Pb3CdSe4 (space group C2/m), -1.5% biaxial strain in the (100) plane | r²SCAN | directional harmonic mean hole mass ⟨1/mh*⟩⁻¹: 0.254 m₀ | strain energy Es: 3.080 meV per atom | direction-averaged in-plane stress σip (positive for tension): -1.145 GPa
Li5PS4Cl2 (space group Amm2), under biaxial strain of +1% in the (001) plane | GLLB-SC (remark: doubtful) | directional harmonic mean hole mass ⟨1/mh*⟩⁻¹: 1.676 m₀
Sb4Se3Te3 (space group Pm) | LDA | directional harmonic mean hole mass ⟨1/mh*⟩⁻¹: 0.290 m₀
ordered In0.5Al0.25Ga0.25N (space group Cm), under biaxial strain of +1% in the (100) plane | MS2 | directional harmonic mean hole mass ⟨1/mh*⟩⁻¹: 0.270 m₀ | strain energy Es: 2.435 meV per atom | direction-averaged in-plane stress σip (positive for tension): 3.198 GPa
yttrium niobate (space group Cmmm), P = 7.5 GPa | LDA | directional harmonic mean hole mass ⟨1/mh*⟩⁻¹: 2.167 m₀
Ba2TiSnO6 (space group Amm2), uniaxial ε_[100] = +2.4%, ε⊥ = 0 | optB88-vdW (remark: doubtful) | directional harmonic mean hole mass ⟨1/mh*⟩⁻¹: 1.178 m₀
Li2BiNbO6 (space group Amm2), +3% uniaxial strain parallel to [010] | LAK | directional harmonic mean hole mass ⟨1/mh*⟩⁻¹: 3.043 m₀
ordered Sc0.75In0.25N (space group Cmmm) | r²SCAN | directional harmonic mean hole mass ⟨1/mh*⟩⁻¹: 0.439 m₀
Al2PAs (space group P3m1), -3% biaxial strain in the (11-20) plane | PBE+D3 | directional harmonic mean hole mass ⟨1/mh*⟩⁻¹: 0.373 m₀ | strain energy Es: 19.48 meV per atom | direction-averaged in-plane stress σip (positive for tension): -4.731 GPa
Y2C2N4O (space group C2/c), +1% biaxial strain in the (001) plane, other dimensions held | GGA-PBE (remark: doubtful) | directional harmonic mean hole mass ⟨1/mh*⟩⁻¹: 1.596 m₀
ordered Hf0.5Ti0.5O2 (space group Pc), +1.5% uniaxial strain parallel to [001] | GGA-PBEsol | directional harmonic mean hole mass ⟨1/mh*⟩⁻¹: 1.122 m₀ | strain energy Es: 2.235 meV per atom | uniaxial stress (+ tensile, − compressive): 4.791 GPa
selenium tetrabromide (space group P212121) | LDA | directional harmonic mean hole mass ⟨1/mh*⟩⁻¹: 1.966 m₀